DFT results

When the (100) facet of orthorhombic Ga$_{3}$NPAs [Imm2] (7.4 Å film) is calculated with DFT (PBEsol), the electron affinity is 4.73 eV.
When the (101) surface of CuSO4 [P-42c] (3.9 Å film) is calculated with HSE06 hybrid DFT, the electron affinity is 5.71 eV.
When the (001) surface of NaAsS2 [C2/c] (8.2 Å film) is calculated with HSE12, the electron affinity is 3.47 eV.
When a sheet of HgPH3 [P21/m] (3 layers) is calculated with vdW-DF-cx, the electron affinity is 2.83 eV.